Calculated properties

According to r2SCAN, Sc2Co3Ga5 (Ibam) has a g(EF) of 0.35 per eV per atom.
At the r2SCAN level, Sc₃GaC (Pm3̄m) shows a g(EF) of 0.065 per eV per atom.